Computed values

Formula, System, Functional, Nearest nonbonded approach of adsorbate H to surface B [angstrom]
SiMe3(NHSiMe3) adsorbed on a free monolayer of h-BN, "adsorbed as the whole molecule, 0.74 per square nanometre", r2SCAN+rVV10, 2.73